When the (100) facet of Ga3Pd (Cmcm, #63) (6.8 Å thick layer) is calculated with DFT-PBEsol (remark: doubtful), the density of electronic states g(E) within roughly 0.2 eV on either side of the Fermi level is 0.296 states/eV per atom.
We ran hybrid DFT (HSE06) on the (11-20) facet of CaLa2P (R-3m, #166) (8.0 Å thick layer) and found that its density of electronic states g(E) within roughly 0.2 eV on either side of the Fermi level is 0.856 states/eV per atom.
We ran DFT-PBEsol on the (001) surface of FeCo2Al8 (Immm) (10.6 Å film) (remark: not the ground state) and found that its density of electronic states g(E) within roughly 0.2 eV on either side of the Fermi level is 0.412 states/eV per atom, its spin polarisation near the Fermi level is 3.84 % and its maximum spin magnetic moment on a single atom is 0.400 μ_B.
When L21 Cu2GdIn is calculated with N12, the density of electronic states g(E) within roughly 0.2 eV on either side of the Fermi level is 0.578 states/eV per atom, the mean Fermi velocity ⟨vF⟩ is 4.319 10⁵ m/s, the spin polarisation near the Fermi level is -38.78 % and the maximum spin magnetic moment on a single atom is 6.702 μ_B.
We ran N12 on the (100) facet of AlMg2Zn2 (P4/mbm, #127) (16.5 Å thick layer) and found that its density of electronic states g(E) within roughly 0.2 eV on either side of the Fermi level is 0.426 states/eV per atom.
We ran HISS on a (100) film of WCo3 (about 8 Å thick ({0001} on the underlying hexagonal axes), with Ir for the outermost Co) and found that its density of electronic states g(E) within roughly 0.2 eV on either side of the Fermi level is 0.302 states/eV per atom, its spin polarisation near the Fermi level is -4.74 % and its maximum spin magnetic moment on a single atom is 1.696 μ_B.
We ran r2SCAN+rVV10 on the (10-10) facet of AlHf2Ni4Zn (P-3m1, #164) (7.0 Å thick layer) and found that its density of electronic states g(E) within roughly 0.2 eV on either side of the Fermi level is 0.545 states/eV per atom.
We ran rev-vdW-DF2 on the (10-11) facet of TaTi2 (P6/mmm, #191) (11.3 Å thick layer) (remark: doubtful: the cells may differ in a second way, such as a distortion that only some of them made, so their differences needn't come from the stated change) and found that its density of electronic states g(E) within roughly 0.2 eV on either side of the Fermi level is 1.943 states/eV per atom.
We ran DFT-PBEsol on the (10-10) facet of Ag3Mg4Pd2 (P-3m1, #164) (3.9 Å thick layer) (remark: doubtful) and found that its density of electronic states g(E) within roughly 0.2 eV on either side of the Fermi level is 0.287 states/eV per atom.
When the (100) surface of Cu8Al3 (C2/m) (8.0 Å film) is calculated with DFT-PBEsol (remark: doubtful), the density of electronic states g(E) within roughly 0.2 eV on either side of the Fermi level is 0.361 states/eV per atom.
We ran DFT (r2SCAN) on the (010) facet of In2Pt3Sb (Cmcm, #63) (3.5 Å thick layer) and found that its density of electronic states g(E) within roughly 0.2 eV on either side of the Fermi level is 0.338 states/eV per atom.
When the (110) facet of Mn2PdPt (Pmmm, #47) (8.9 Å thick layer) is calculated with BLYP (remark: not the ground state), the density of electronic states g(E) within roughly 0.2 eV on either side of the Fermi level is 0.466 states/eV per atom, the spin polarisation near the Fermi level is -14.80 % and the maximum spin magnetic moment on a single atom is 3.903 μ_B.
When AsPVW (Pmn21, #31) is calculated with SG4, the density of electronic states g(E) within roughly 0.2 eV on either side of the Fermi level is 0.603 states/eV per atom.
We ran DFT-PBEsol on the (10-11) facet of AlB2-type scandium diboride (P6/mmm, #191) (12.8 Å thick layer) and found that its density of electronic states g(E) within roughly 0.2 eV on either side of the Fermi level is 0.295 states/eV per atom.
We ran HSEsol on a (100)-oriented film of Ni5Pt4 (thickness ≈ 8 Å, indexed as {110} in the underlying cubic cell, Co substituted for the outermost Ni) (remark: doubtful: the cells may be in different spin or electronic states, so their differences needn't come from the stated change) and found that its density of electronic states g(E) within roughly 0.2 eV on either side of the Fermi level is 0.284 states/eV per atom, its spin polarisation near the Fermi level is -14.85 % and its maximum spin magnetic moment on a single atom is 2.328 μ_B.
When K2VBr6 (Fm-3m) is calculated with r2SCAN+D3(BJ)-ATM (remark: doubtful: the run may have ended in a false, metastable or unconverged electronic or spin state), the density of electronic states g(E) within roughly 0.2 eV on either side of the Fermi level is 0.685 states/eV per atom and the spin polarisation near the Fermi level is 99.98 %.
We ran DFT (r2SCAN) on a (101)-oriented film of Nb8Ru (thickness ≈ 9 Å, indexed as {310} in the underlying cubic cell, Ta substituted for the outermost Nb) and found that its density of electronic states g(E) within roughly 0.2 eV on either side of the Fermi level is 0.952 states/eV per atom.
When the (100) facet of AlO4W (Cmmm, #65) (9.5 Å thick layer) is calculated with r2SCAN+SOC, the density of electronic states g(E) within roughly 0.2 eV on either side of the Fermi level is 0.288 states/eV per atom.
We ran mBEEF on the (001) facet of In2ScZn (Cmcm, #63) (5.0 Å thick layer) (remark: doubtful) and found that its density of electronic states g(E) within roughly 0.2 eV on either side of the Fermi level is 0.698 states/eV per atom.
We ran DFT-PBEsol on a (110)-oriented film of boron monoarsenide (BAs) (around 12 angstroms thick, outermost arsenic swapped out for antimony) and found that its density of electronic states g(E) within roughly 0.2 eV on either side of the Fermi level is 0.067 states/eV per atom.
When the (110) facet of Al4NbRu5 (P4/mmm, #123) (6.4 Å thick layer) is calculated with DFT (r2SCAN), the density of electronic states g(E) within roughly 0.2 eV on either side of the Fermi level is 0.939 states/eV per atom.
When the (010) surface of LiAg3Ru2O6 (C2/m) (13.3 Å film) is calculated with DFT-PBEsol (remark: doubtful: the cell isn't fully relaxed), the density of electronic states g(E) within roughly 0.2 eV on either side of the Fermi level is 0.421 states/eV per atom, the spin polarisation near the Fermi level is -36.52 % and the maximum spin magnetic moment on a single atom is 1.065 μ_B.
When the (100) surface of MgScHf (P4/nmm) (7.9 Å film) is calculated with WC, the density of electronic states g(E) within roughly 0.2 eV on either side of the Fermi level is 1.314 states/eV per atom.
We ran HSE12s on the (010) surface of La5RuSn2 (Pbam) (18.7 Å film) and found that its density of electronic states g(E) within roughly 0.2 eV on either side of the Fermi level is 0.814 states/eV per atom.